double perovskite La2MgGeO6 by GW (G0W0 from HSE06) => calculated lowest direct bandgap 6.850 eV
Sc3RuCoGa4 in P-6, -2.4% biaxial strain in the (0001) plane by r2SCAN => ε⊥ (normal to the (0001) plane) 3.075 %
trigonal Sn2GaAlPb2H2 in No. 156 by PBEsol => density of states N(E) averaged over approximately EF ± 0.4 eV 0.221 states/eV per atom
orthorhombic Nb2CaKO6 in No. 65 by PBEsol => formation enthalpy -2.81 eV atom⁻¹